Simulation summary

compound	symmetry	functional	reflectivity at 450 nm [%]	reflectivity at 550 nm [%]	reflectivity at 633 nm [%]	reflectivity at 650 nm [%]
monoclinic In2Ni4Y2Ca	C2/m	r2SCAN	52	52	54	55
Sr2RhZn3	Pmm2	r2SCAN	58	61	60	60
tetragonal Al9Pt2Sr	I4_1/amd	r2SCAN	63	63	67	68
orthorhombic Au2AgCa2	Immm	r2SCAN	52	63	69	70
tetragonal Au3NiHf2	P4mm	r2SCAN	51	47	45	44
Sc11Rh4Al9	Cmmm	r2SCAN	53	52	55	55
YAu5	Cm	r2SCAN	58	55	53	53
hexagonal PtTi2P2	P6_3/mmc	r2SCAN	49	47	54	54
Pt2B	Pnnm	r2SCAN	46	45	48	48
Ti2Nb4Ge5	Ibam	r2SCAN	49	49	49	49
BaPdZn2Ga	P4/mmm	r2SCAN	58	57	55	54
orthorhombic CoTh	Cmcm	r2SCAN	59	61	61	61
rhombohedral Ag2Ca4Ge	R-3m	r2SCAN	55	64	60	59
orthorhombic NiCa3Ba	Pmn2_1	r²SCAN+rVV10	57	61	62	61
Hf2AuC	R-3m	r2SCAN	37	47	59	60
tetragonal Al2GaZnYb	I4mm	r2SCAN	59	55	51	50
NiPt2Se6	C2/m	r²SCAN+rVV10	49	45	46	46
orthorhombic SnIrTi	Pnma	r2SCAN	51	53	54	53
rhombohedral AgRh2Sc4	R-3m	r2SCAN	37	41	53	55
YNiCu2Zn	Imm2	r2SCAN	57	61	63	64
trigonal Ga6IrSr2	P-3m1	r2SCAN	51	64	66	67
orthorhombic Rh3Nb2Ti	Cmmm	r2SCAN	56	57	58	58
rhombohedral Al2La2Se	R-3m	r²SCAN+rVV10	40	44	49	50
ZrNb2V9	R-3m	r2SCAN	58	59	59	60